Computed values

| Formula | System | Functional | Remark | Result |
|---|---|---|---|---|
| Mo(C₆H₆) adsorbed on CN-precovered Mo(110) with 4.5 CN per nm² | lateral cell area: 1.12 nm² | optB88-vdW//rev-vdW-DF2 | the same calculation in rev-vdW-DF2 missed its lab check on clean surfaces; the layer rearranges into a higher form than its reference, and a lower one may exist | E_form (ref. Mo(s), CH₄(g), H₂(g)) 4.56 eV |
| substitutional Cl on the O site in amorphous In-Ga-O (In:Ga = 1:1) | mean over sites, Fermi level at the conduction band minimum, against ½Cl₂ and ½O₂ | HSE06 | a learned potential made the glass; not checked against measurements | E^f (q = +1) 2.15 eV |
| an O vacancy holding one H in amorphous In-Zn oxide (In:Zn = 1:1) | mean over sites, Fermi level at the conduction band minimum, against ½O2 and ½H2 | HISS | a learned potential made the glass; not checked against measurements | E^f (q = +1) 3.20 eV |
| F_O defect in a-In-Ga-Zn-O with a cation ratio of In:Ga:Zn = 1:1:2 | O site, originally CN = 3 with r(O–Ga) = 1.79, 1.85 Å and r(O–Zn) = 1.94 Å, EC − EF = 0, w.r.t. ½F₂ and ½O₂ | HSE06 (relaxed in HSE06) | a learned potential made the glass; not checked against measurements; one site in one model | E^f (q = +1) -0.40 eV; E^f (q = -1) 1.01 eV |
| SiH₂OC(CH₃)(CHC(CH₃)(O)) adsorbed at the IrSi(011) facet terminated by silicon atoms (cell edges ordered b < a < c) | - | RPBE//rev-vdW-DF2 | the same calculation in rev-vdW-DF2 missed its lab check; some starts fell apart, so it may be short-lived | ΔEf [CH₄(g)/H₂O(g)/SiH₄(g)/H₂(g) reference] 4.29 eV |
| an interstitial O2 molecule in amorphous In-Ga oxide (In:Ga = 2:1) | mean over sites beside voids, Fermi level at the conduction band minimum, against O2 gas | HSE06 | a learned potential made the glass; not checked against measurements, and a related check on crystals missed; without dispersion | E^f (q = 0) 1.59 eV; E^f (q = -1) 0.72 eV; E^f (q = -2) 0.34 eV |
| F_O in low-density a-InGaZnO₄ (5.53 g/cm³) | O site originally coordinated by Ga (1.81 Å), Zn (1.92 Å) and In (2.13 Å), EF at the CBM, referenced to ½F₂ and ½O₂ | HISS | a learned potential made the glass; not checked against measurements; one site in one model | E^f (q = +1) -0.03 eV; E^f (q = -1) 0.02 eV |
| CHCHCHCHCH adsorbed on Si-terminated CoSi2(111) | - | rev-vdW-DF2 | this method missed its lab check | formation energy with CH₄(g) and H₂(g) as reference states 5.33 eV |
| N_O defect in a-In-Ga-Zn-O with a cation ratio of In:Ga:Zn = 2:1:2 | fourfold O site in the pristine host with Zn at 2.01 Å and In at 2.08, 2.19 and 2.24 Å, EF = EC, ½N₂ and ½O₂ as references | r²SCAN | a learned potential made the glass; not checked against measurements, and a related check on crystals missed; a single hole may be bound too weakly; one site in one model | E^f (q = 0) 4.71 eV |
| adsorbed CH₂ on the aluminum-terminated (001) surface of θ-phase CuAl₂ already carrying 8.2 CH₃ per square nanometer | lateral cell area: 1.46 nm² | RPBE//rev-vdW-DF2 | the same calculation in rev-vdW-DF2 missed its lab check on clean surfaces; the surface itself rearranges; the layer rearranges into a higher form than its reference, and a lower one may exist | formation energy with CH₄(g) and H₂(g) as reference states 2.18 eV; ΔΔE_ads vs. clean surface (positive = weaker binding) 1.62 eV |
| Al(N(CH₃)₂)Br bound to the Al termination of Al₃Ti(110) | - | rev-vdW-DF2 | this method missed its lab check | formation energy relative to Al(s), HBr(g), CH₄(g), NH₃(g) and H₂(g) -1.42 eV |
| atomic H on NH-precovered Ir(211) (9.1 NH/nm²) | lateral cell area: 1.09 nm² | r²SCAN+rVV10//rev-vdW-DF2 | the same calculation in rev-vdW-DF2 missed its lab check on clean surfaces; the layer rearranges into a higher form than its reference, and a lower one may exist | formation energy referenced to gas-phase H₂ -0.45 eV; ΔΔE_ads vs. clean surface (positive = weaker binding) 0.47 eV |
| atomic B adsorbed on Al/Sc-terminated Al3Sc(111) | - | optB88-vdW//rev-vdW-DF2 | the same calculation in rev-vdW-DF2 missed its lab check; the surface itself rearranges; an adsorbed atom has sunk below the surface | formation energy with BH₃(g) and H₂(g) as reference states -0.26 eV |
| substitutional N on the O site in amorphous In-Ga-O (In:Ga = 3:1) | on a fourfold O site with Ga (1.89, 1.98 Å) and In (2.15, 2.45 Å) neighbors in the pristine host, Fermi energy at the conduction band edge, with respect to ½N₂ and ½O₂ | HSE06 (relaxed in HSE06) | a learned potential made the glass; not checked against measurements, and a related check on crystals missed; one site in one model | E^f (q = +1) 4.71 eV; E^f (q = 0) 4.77 eV; E^f (q = -1) 4.03 eV |
| adsorbed SiClN(C(CH₃)(NCH(CH₃)₂))(CH(CH₃)₂) species on NiSi₂(111) terminated at its Si layer | - | r²SCAN+rVV10//rev-vdW-DF2 | the same calculation in rev-vdW-DF2 missed its lab check | formation energy relative to CH₄(g), NH₃(g), SiH₄(g), HCl(g) and H₂(g) 5.23 eV |
| atomic Al on AlF-precovered Rh(111) (11.9 AlF/nm²) | lateral cell area: 1.01 nm² | rev-vdW-DF2 | this method missed its lab check on clean surfaces; the layer rearranges into a higher form than its reference, and a lower one may exist; the search may have missed a lower arrangement of the layer | E_f vs. bulk Al 1.21 eV; ΔΔE_ads vs. clean surface (positive = weaker binding) 2.32 eV |
| CH3C(CH)CHC(CH2)CH2 adsorbed on Ru(10-15) | - | r²SCAN+rVV10//rev-vdW-DF2 | the same calculation in rev-vdW-DF2 missed its lab check | formation energy with CH₄(g) and H₂(g) as reference states 5.03 eV |
| Mo(N(CH3)2)4(NH2) adsorbed on Mo/N-terminated β-Mo2N(001) | - | r²SCAN+rVV10//rev-vdW-DF2 | the same calculation in rev-vdW-DF2 missed its lab check; may include the slab's own magnetism | energy of formation from Mo(s), CH₄(g), NH₃(g) and H₂(g) 4.05 eV |
| missing oxygen atom in amorphous In-Ga-Zn oxide with In, Ga and Zn in the atomic ratio 3:2:1 | site-averaged, EF at the CBM, relative to ½O₂ | HSE06 | a learned potential made the glass; not checked against measurements; some of its traps are shallow in r2SCAN, and may ionise in a larger cell | E^f (q = 0) 3.54 eV |
| W(C2H5)F3 adsorbed on W(110) | - | r²SCAN+rVV10//rev-vdW-DF2 | the same calculation in rev-vdW-DF2 missed its lab check | energy of formation from W(s), CH₄(g), HF(g) and H₂(g) -2.62 eV |
| CH₃CHC on (131)-oriented C54 TiSi₂ with a mixed Si/Ti terminating layer (crystal axes chosen so that a < b < c) | - | r²SCAN+rVV10//rev-vdW-DF2 | the same calculation in rev-vdW-DF2 missed its lab check | formation energy with CH₄(g) and H₂(g) as reference states 2.52 eV |
| Al(CH₂CHCH₂)Cl adsorbed on the Al/Co-terminated CoAl(110) surface | - | r²SCAN+rVV10//rev-vdW-DF2 | the same calculation in rev-vdW-DF2 missed its lab check; the slab's lower magnetic state isn't used | energy of formation from Al(s), CH₄(g), HCl(g) and H₂(g) -0.41 eV |
| an O vacancy near the interface of HfO2 on Si(001) | 3.8 Å into the amorphous HfO2 from interface 1, the upper (001) face of Si against HfO2, at a site bonded to 4 Hf, Fermi level at the VBM of Si, against O2 molecules | HSE06 | one site in one model; not checked against measurements | defect formation energy E_f for q = +1 4.17 eV; defect formation energy E_f for q = 0 5.98 eV |
| substitutional F on the O site in amorphous In-Zn-O (In:Zn = 2:1) | O site with initial bond lengths O–In 2.11, 2.14, 2.16 Å and O–Zn 2.39 Å, Fermi level at the CBM, chemical potentials from ½F₂ and ½O₂ | DD-PBE0 | a learned potential made the glass; not checked against measurements; one site in one model | E^f (q = +1) -1.79 eV |
| CH2C(CH)CH2 adsorbed on Si-terminated tetragonal WSi2(112) | - | RPBE//rev-vdW-DF2 | the same calculation in rev-vdW-DF2 missed its lab check | formation energy with CH₄(g) and H₂(g) as reference states 4.66 eV |
| N_O defect in a-In-Ga-Zn-O with a cation ratio of In:Ga:Zn = 4:1:1 | on the oxygen site formerly bound to gallium at 1.98 Å, zinc at 2.05 Å and indium at 2.11 and 2.21 Å, Fermi energy at the conduction band edge, with respect to ½N₂ and ½O₂ | HISS | a learned potential made the glass; not checked against measurements, and a related check on crystals missed; a single hole may be bound too weakly; one site in one model; may include the glass's own relaxation | E^f (q = 0) 5.19 eV |
| SiO₂/Si(110) interface with a nearby oxygen vacancy | 0.9 Å from interface 2 on the amorphous SiO₂ side, bonded to 2 Si atoms, EF at the valence-band top of Si, relative to molecular O₂ | HSE06 | one site in one model; not checked against measurements | defect formation energy E_f for q = 0 5.10 eV |
| O at an interstitial site in amorphous In-Ga-Zn oxide (In:Ga:Zn = 5:1:6 at. ratio) | peroxide dumbbell when relaxed at charge 0, O–Zn 2.04 Å and O–In 2.22 Å at one end, O–In 2.36/2.44/2.47 Å at the other, εF at CBM, vs. ½O₂ | HISS | a learned potential made the glass; not checked against measurements, and a related check on crystals missed; one site in one model; includes a lasting rearrangement of the glass | E^f (q = -2) -1.58 eV |
| H_i near the interface of Al₀.₂₅Ga₀.₇₅N grown pseudomorphically on GaN(0001) | 5.0 Å into the Al0.25Ga0.75N from interface 1, the Ga face, (0001), of GaN against Al0.25Ga0.75N, bonded to 1 N at charge +1, bonded to 1 Al + 2 Ga at charge -1, Fermi level at the VBM of GaN, against H2 molecules | r²SCAN | one site in one model; not checked against measurements | defect formation energy E_f for q = +1 0.05 eV; defect formation energy E_f for q = 0 2.92 eV; defect formation energy E_f for q = -1 4.36 eV |
| cyclo[CH(SiI)CHCHCHCH] adsorbed on Sc/Si-terminated ScSi(010) (axes c < a < b) | - | RPBE//rev-vdW-DF2 | the same calculation in rev-vdW-DF2 missed its lab check; some starts fell apart, so it may be short-lived | ΔEf [HI(g)/SiH₄(g)/CH₄(g)/H₂(g) reference] 5.29 eV |
| C2 adsorbed on the N-terminated (101̄1) surface of ε-TaN | - | optB88-vdW//rev-vdW-DF2 | the same calculation in rev-vdW-DF2 missed its lab check | formation energy with CH₄(g) and H₂(g) as reference states 2.34 eV |
| interstitial H near the interface of amorphous Al2O3 on amorphous In3GaZn2O8 | 3.2 Å into the amorphous Al2O3 from interface 1, bonded to 1 O at charge +1, bonded to 3 Al at charge -1, Fermi level at the VBM of amorphous In3GaZn2O8, against H2 molecules | r²SCAN | one site in one model; not checked against measurements | defect formation energy E_f for q = +1 -1.84 eV; defect formation energy E_f for q = 0 2.43 eV; defect formation energy E_f for q = -1 3.88 eV |